First-principles data

compound	system	functional	remark	energy change of the surface reaction, each species adsorbed on its own [eV]
*CH₃CH(CH₃)CH₃ → *CH₃CH(CH₂)CH₃ + *H on the Al/Ru-terminated RuAl(110) facet	-	rev-vdW-DF2	not checked against measurements	-0.17
carbon-depositing step CCCHCHCC* → CCHCHCC* + C* on the (100) face of rhodium	-	RPBE//rev-vdW-DF2	not checked against measurements	-0.21
reaction Ru(C6H6)(chd)* → Ru(cyclo[CH2CHCHCHCHCH])(C6H6)* + H* on Ru(10-11)	chd: 1,3-cyclohexadiene	RPBE//rev-vdW-DF2	this method puts whole depositions too far uphill; an adsorbate's ring lies on the surface, and has nearly left its metal	-2.15